formula & symmetry & system & functional & remark & theoretical band gap [eV] \\
\hline
PtGaS & P21 & (100) surface, 11.0 Å film & rev-vdW-DF2 & doubtful: the gap is so narrow that the bands may be crossed or inverted & 0.12 \\
IrGe2 & Fm-3m, no. 225 & - & hybrid DFT (HSE06) & - & 0.00 \\